C-substituted o-Hf0.5Zr0.5O2 (Pca2₁, polar) with C on 1.56% of anion sites and compensating vacancies on 1.56% of O sites, stress-free, one quasi-random Hf16Zr16CO62 cell, single domain, axis 1 the long one and 3 along the polarization as counted from fluorite / r²SCAN+rVV10 (remark: not checked against measurements) / stiffness coefficient C44 85 GPa / stiffness coefficient C55 83 GPa / stiffness coefficient C66 116 GPa
Pca2₁ Hf0.25Zr0.75O2 with 6.25% Al on cation sites, compensated by vacancies on 1.56% of O sites, stress-free, one quasi-random Zr23Hf7Al2O63 cell, single domain, axis 1 the long one and 3 along the polarization as counted from fluorite / HSE (remark: not checked against measurements) / stiffness coefficient C44 73 GPa / stiffness coefficient C55 50 GPa / stiffness coefficient C66 92 GPa
Pca2₁ ZrO2 with Ge on 3.12% and Sn on 3.12% of the cation sites, stress-free, one quasi-random Zr30GeSnO64 cell, single domain, axis 1 the long one and 3 along the polarization as counted from fluorite / r²SCAN (remark: not checked against measurements) / stiffness coefficient C44 80 GPa / stiffness coefficient C55 65 GPa / stiffness coefficient C66 104 GPa
Pca2₁ ZrO2 with 12.5% Ho on cation sites, compensated by vacancies on 3.12% of O sites, stress-free, one quasi-random Zr28Ho4O62 cell, single domain, axis 1 the long one and 3 along the polarization as counted from fluorite / HSE (remark: not checked against measurements; a more distorted form of the stress-free polar phase is lower) / stiffness coefficient C44 73 GPa / stiffness coefficient C55 64 GPa / stiffness coefficient C66 97 GPa